Simulation summary

crystal & symmetry & system & functional & remark & result \\
\hline
Be$_{2}$Ge$_{2}$P$_{3}$Bi & C2, no. 5 & - & PBEsol & doubtful: the gap is so narrow that the bands may be crossed or inverted & calculated E$_{g}$ (direct) 0.513 eV \\
C$_{16}$H$_{11}$N$_{3}$ & P-1, no. 2 & - & HSE06+D3 & - & calculated E$_{g}$ (direct) 2.649 eV \\
K2TeBr4I2 & C2/m & -2% biaxial strain in the (010) plane & HSE06 & - & calculated E$_{g}$ (direct) 2.736 eV; m$_{h}$* (harmonic average over directions) 1.269 mₑ; strain energy 1.546 meV/atom; average in-plane stress (tensile positive) -0.304 GPa \\
Zn$_{3}$CdSi$_{4}$As$_{6}$Sb$_{2}$ & P1, no. 1 & - & HSE06 & - & calculated E$_{g}$ (direct) 1.347 eV \\